[r2SCAN + SOC] CdZn4S5 (cadmium zinc sulfide) in P3m1: undoped conductivity σ along lattice vector a divided by scattering time τ at 900 K = 2.4e-05 ×10¹⁸ per Ω m s, intrinsic c-axis conductivity per unit relaxation time (σc/τ) at T = 900 K = 3.9e-06 ×10¹⁸ per Ω m s
[r2SCAN + SOC] CsPdCl3 (cesium palladium chloride) in Ibam (remark: The undoped crystal's own electrons and holes change the coefficient by 10 μV/K or more up to 10¹⁸ per cm³ at 900 K, and the second set's often at heavier doping and lower temperature too. Those values hang on the gap, and on giving electrons and holes the same relaxation time. r2SCAN usually makes a gap too narrow. HSE06 gives these bands a gap of 3.05 eV; The holes are so heavy that they may hop rather than move in bands, which the calculation assumes): undoped conductivity σ along lattice vector a divided by scattering time τ at 900 K = 0.00042 ×10¹⁸ per Ω m s, σb/τ (undoped, 900 K) = 0.00022 ×10¹⁸ per Ω m s, intrinsic c-axis conductivity per unit relaxation time (σc/τ) at T = 900 K = 5.1e-05 ×10¹⁸ per Ω m s
[r2SCAN + SOC] Ga2AlSb3 in I-4m2 (remark: The undoped crystal's own electrons and holes change the coefficient by 10 μV/K or more up to 10¹⁹ per cm³ at 900 K, and the second set's often at heavier doping and lower temperature too. Those values hang on the gap, and on giving electrons and holes the same relaxation time. r2SCAN usually makes a gap too narrow. HSE06 gives these bands a gap of 0.96 eV): undoped conductivity σ along lattice vector a divided by scattering time τ at 300 K = 3.8e-06 ×10¹⁸ per Ω m s
[HSE06 + SOC] Sr2Cu2ZnO2Se2 in I4/mmm: undoped electrical conductivity over relaxation time at 900 K = 5.4e-05 ×10¹⁸ per Ω m s
[r2SCAN + SOC] La4As2O4S5 in P1: relaxation-time-normalized electrical conductivity of the undoped crystal along its most conductive axis at 900 K = 7.3e-05 ×10¹⁸ per Ω m s, second-highest principal conductivity over scattering time at 900 K without doping = 1.3e-05 ×10¹⁸ per Ω m s, σ/τ (no doping, third principal direction, T = 900 K) = 3.2e-06 ×10¹⁸ per Ω m s
[r2SCAN + SOC] Ca3TeS2 in P-3m1: undoped electrical conductivity over relaxation time at 600 K = 1.7e-05 ×10¹⁸ per Ω m s
[r2SCAN + SOC] La2Zr2O5Se2 in I4/mmm: undoped conductivity σ along lattice vector a divided by scattering time τ at 900 K = 2.7e-05 ×10¹⁸ per Ω m s, intrinsic c-axis conductivity per unit relaxation time (σc/τ) at T = 900 K = 1.5e-07 ×10¹⁸ per Ω m s
[r2SCAN + SOC] Ba2AgCuS2F2 in P-4m2: undoped electrical conductivity over relaxation time at 900 K = 5.7e-05 ×10¹⁸ per Ω m s
[r2SCAN + SOC] SrIn2N2 in P63/mmc (remark: The undoped crystal's own electrons and holes change the coefficient by 10 μV/K or more up to 10¹⁹ per cm³ at 900 K, and the second set's often at heavier doping and lower temperature too. Those values hang on the gap, and on giving electrons and holes the same relaxation time. r2SCAN usually makes a gap too narrow. HSE06 gives these bands a gap of 1.12 eV): undoped conductivity σ along lattice vector a divided by scattering time τ at 300 K = 6.2e-06 ×10¹⁸ per Ω m s, intrinsic c-axis conductivity per unit relaxation time (σc/τ) at T = 300 K = 1.8e-05 ×10¹⁸ per Ω m s
[r2SCAN + SOC] Al2WO6 (aluminum tungsten oxide) in P42/mnm: undoped electrical conductivity over relaxation time at 900 K = 2.3e-05 ×10¹⁸ per Ω m s
[r2SCAN + SOC] Ba2Cu2O5 (barium copper oxide) in Pna21 (remark: The undoped crystal's own electrons and holes change the coefficient by 10 μV/K or more up to 10¹⁹ per cm³ at 900 K, and the second set's often at heavier doping and lower temperature too. Those values, of which some even have their sign reversed, hang on the gap, and on giving electrons and holes the same relaxation time. r2SCAN usually makes a gap too narrow; The holes are so heavy that they may hop rather than move in bands, which the calculation assumes): undoped electrical conductivity over relaxation time at 600 K = 3.7e-05 ×10¹⁸ per Ω m s
[r2SCAN + SOC] K3As (potassium arsenide) in P63/mmc (remark: The undoped crystal's own electrons and holes change the coefficient by 10 μV/K or more up to 10¹⁹ per cm³ at 600 K and up to 10²⁰ at 900 K, and the second set's often at heavier doping and lower temperature too. Those values, of which some even have their sign reversed, hang on the gap, and on giving electrons and holes the same relaxation time. r2SCAN usually makes a gap too narrow. HSE06 gives these bands a gap of 0.71 eV; The holes are so heavy that they may hop rather than move in bands, which the calculation assumes): undoped electrical conductivity over relaxation time at 300 K = 0.00025 ×10¹⁸ per Ω m s
[r2SCAN + SOC] InS (indium sulfide) in P63/mmc: undoped electrical conductivity over relaxation time at 600 K = 1.6e-05 ×10¹⁸ per Ω m s
[HSE06 + SOC] Ba3Te2S in P-3m1: undoped conductivity σ along lattice vector a divided by scattering time τ at 900 K = 2.5e-05 ×10¹⁸ per Ω m s, intrinsic c-axis conductivity per unit relaxation time (σc/τ) at T = 900 K = 1.9e-05 ×10¹⁸ per Ω m s
[r2SCAN + SOC] HgVO3 (mercury vanadium oxide) in P-1: relaxation-time-normalized electrical conductivity of the undoped crystal along its most conductive axis at 900 K = 6e-05 ×10¹⁸ per Ω m s, second-highest principal conductivity over scattering time at 900 K without doping = 1.9e-05 ×10¹⁸ per Ω m s, σ/τ (no doping, third principal direction, T = 900 K) = 9.8e-06 ×10¹⁸ per Ω m s
[r2SCAN + SOC] BaSrOTe in P4/nmm: undoped electrical conductivity over relaxation time at 900 K = 0.00010 ×10¹⁸ per Ω m s
[HSE06 + SOC] KNbS2 in P63/mmc: undoped conductivity σ along lattice vector a divided by scattering time τ at 600 K = 3.4e-05 ×10¹⁸ per Ω m s, intrinsic c-axis conductivity per unit relaxation time (σc/τ) at T = 600 K = 3.2e-05 ×10¹⁸ per Ω m s
[r2SCAN + SOC] Bi4In2S9 (bismuth indium sulfide) in P-3c1 (remark: The undoped crystal's own electrons and holes change the coefficient by 10 μV/K or more up to 10¹⁸ per cm³ at 600 K and up to 10¹⁹ at 900 K, and the second set's often at heavier doping and lower temperature too. Those values hang on the gap, and on giving electrons and holes the same relaxation time. r2SCAN usually makes a gap too narrow. HSE06 gives these bands a gap of 0.86 eV): intrinsic c-axis conductivity per unit relaxation time (σc/τ) at T = 300 K = 5.4e-06 ×10¹⁸ per Ω m s, intrinsic c-axis conductivity per unit relaxation time (σc/τ) at T = 600 K = 0.0055 ×10¹⁸ per Ω m s, intrinsic c-axis conductivity per unit relaxation time (σc/τ) at T = 900 K = 0.067 ×10¹⁸ per Ω m s
[r2SCAN + SOC] GaGeSe in R-3m (remark: The undoped crystal's own electrons and holes change the coefficient by 10 μV/K or more up to 10¹⁸ per cm³ at 900 K, and the second set's often at heavier doping and lower temperature too. Those values hang on the gap, and on giving electrons and holes the same relaxation time. r2SCAN usually makes a gap too narrow. HSE06 gives these bands a gap of 0.98 eV): undoped electrical conductivity over relaxation time at 300 K = 4.2e-06 ×10¹⁸ per Ω m s
[HSE06 + SOC] Ga4Se3S in P63mc: undoped conductivity σ along lattice vector a divided by scattering time τ at 900 K = 4.2e-05 ×10¹⁸ per Ω m s
[r2SCAN + SOC] La3CuGeS7 in P63: undoped conductivity σ along lattice vector a divided by scattering time τ at 900 K = 1.9e-05 ×10¹⁸ per Ω m s, intrinsic c-axis conductivity per unit relaxation time (σc/τ) at T = 900 K = 4.1e-05 ×10¹⁸ per Ω m s
[HSE06 + SOC] InAl3Te4 (indium aluminum telluride) in P63mc: undoped electrical conductivity over relaxation time at 600 K = 3.2e-05 ×10¹⁸ per Ω m s, undoped electrical conductivity over relaxation time at 900 K = 0.0034 ×10¹⁸ per Ω m s
[HSE06 + SOC] La4YN5 (lanthanum yttrium nitride) in I4: undoped electrical conductivity over relaxation time at 600 K = 0.00074 ×10¹⁸ per Ω m s, undoped electrical conductivity over relaxation time at 900 K = 0.030 ×10¹⁸ per Ω m s
[HSE06 + SOC] La6CrO12 in R-3 (remark: The holes are so heavy that they may hop rather than move in bands, which the calculation assumes): undoped conductivity σ along lattice vector a divided by scattering time τ at 900 K = 3.4e-05 ×10¹⁸ per Ω m s, intrinsic c-axis conductivity per unit relaxation time (σc/τ) at T = 900 K = 2.8e-05 ×10¹⁸ per Ω m s